Calculated properties

Compound & Functional & Remark & Result & experiment \\
\hline
β-(Al0.25Ga0.75)2O3–β-(Al0.75Ga0.25)2O3 heterointerface, strained to β-(Al0.25Ga0.75)2O3 (010) & a dielectric-dependent hybrid+SOC & - & conduction band lineup (β-(Al0.75Ga0.25)2O3 measured from β-(Al0.25Ga0.75)2O3) 1.01 eV; calculated band gap Eg of β-(Al0.25Ga0.75)2O3 5.58 eV; calculated band gap Eg of β-(Al0.75Ga0.25)2O3 6.78 eV & - \\
P63/mmc TaS2(0001) on R-3 MgPSe3(0001) & r²SCAN+rVV10 & - & minimum atom–atom distance between film and substrate 3.46 angstrom; interfacial dipole 0.172 eV & - \\
AlAs (110) contacted by Pd & r²SCAN with HSE06 band edges & this method failed a lab check: a barrier's change between two contacts on one III–V crystal; this method failed a lab check: a barrier's change between two nitrides or other such compounds on Si or Ge & ΦBn 1.04 eV; ΦBp 0.958 eV & Pd on AlAs: Schottky barrier for electrons = 1 eV (300 K, n-type, highest reported value) \\
2D heterostructure SnSe2/MoTe2 & r²SCAN+rVV10 with HSE06 band edges & unreliable, as it has next to no gap; this method failed a lab check: barrier for holes & valence band lineup (MoTe2 measured from SnSe2) 1.24 eV & - \\
Fm-3m TaC(100) on P42/mnm CoF2(110) & r²SCAN+rVV10 & this method failed a lab check: work of separation & work of separation 1.18 J/m2 & - \\
film of cubic GaAs (111)B on hexagonal CaIn2P2 (0001), fit 2 & r²SCAN+rVV10 & - & work of separation 1.65 J/m2; minimum atom–atom distance between film and substrate 2.57 angstrom; interfacial dipole 0.999 eV & - \\
2D heterostructure LaOBr/In2Se3-tet & r²SCAN+rVV10 & - & Eb 10.4 meV/Å^2; interlayer separation 3.53 angstrom; interfacial dipole -0.0488 eV & - \\
Ba0.5Pb0.5Zr0.25Hf0.75O3/SrZrO3 on BaSnO3(001) & a dielectric-dependent hybrid+SOC & - & valence band lineup (Ba0.5Pb0.5Zr0.25Hf0.75O3 measured from SrZrO3) 0.864 eV; calculated band gap Eg of Ba0.5Pb0.5Zr0.25Hf0.75O3 4.43 eV; calculated band gap Eg of SrZrO3 5.92 eV & - \\
P-3m1 SnS2(0001) on P-3m1 HfS2(0001) & r²SCAN+rVV10 with HSE06 band edges & - & valence band lineup (SnS2 measured from HfS2) -0.468 eV; conduction band lineup (SnS2 measured from HfS2) -0.0306 eV & - \\
BaO-ended BaZrO3 (001) with a Cu (001) overlayer & r²SCAN+rVV10 & - & interface spacing 2.44 angstrom & - \\
film of hexagonal Ta2GaC (0001) on tetragonal CuGaS2 (101) & r²SCAN+rVV10 & this method failed a lab check: work of separation & work of separation 2.84 J/m2 & - \\
film of hexagonal LaBr3 (10-10) on cubic CaF2 (111) & r²SCAN+rVV10 & - & work of separation 0.133 J/m2; minimum atom–atom distance between film and substrate 2.88 angstrom; interfacial dipole -0.0789 eV & - \\
monazite-type calcium sulfate & r²SCAN+rVV10 & - & DFT (r2SCAN+rVV10) work of adhesion to the silver (111) surface 0.38 J/m2; interface energy with Ag(111) (r2SCAN+rVV10) 1.31 J/m2; r2SCAN+rVV10 wetting ratio with Ag(111) 0.16 & - \\
film of trigonal SrZn2P2 (0001) on cubic SrF2 (111) & r²SCAN+rVV10 & - & work of separation 0.910 J/m2; minimum atom–atom distance between film and substrate 2.13 angstrom; interfacial dipole 1.43 eV & - \\
film of cubic Na2Se (111) on rhombohedral Al4C3 (0001) & r²SCAN+rVV10 & - & work of separation 0.371 J/m2; minimum atom–atom distance between film and substrate 2.62 angstrom; interfacial dipole -0.853 eV & - \\
Pb (111)/antimonene monolayer & r²SCAN+rVV10 with HSE06 band edges & this method failed a lab check: a barrier's change between two contacts, against spectra & ΦBn 0.660 eV; ΦBp 0.809 eV & - \\